Computed values

PET-OMat-S (machine-learned potential) gives Al2Ag2NiRhTi2 (F222, no. 22) a speed of sound (shear waves, polycrystal) of 1.805 km/s and a Debye temperature from elastic wave velocities of 244.3 K.
PET-OMAD-S (machine-learned potential) gives Sn2PbCaTe4 (Imma, no. 74) (Imma order with 62% unlike pairs) a speed of sound (shear waves, polycrystal) of 1.836 km/s and a Debye temperature from elastic wave velocities of 191.6 K.
PET-OMat-S (machine-learned potential) gives IrCoF6 (P-3, no. 147) a speed of sound (shear waves, polycrystal) of 2.079 km/s and a Debye temperature from elastic wave velocities of 290.1 K.
PBEsol predicts that Co5Ru4 (I4/mmm, no. 139) has a speed of sound (shear waves, polycrystal) of 3.998 km/s and a Debye temperature from elastic wave velocities of 584.5 K.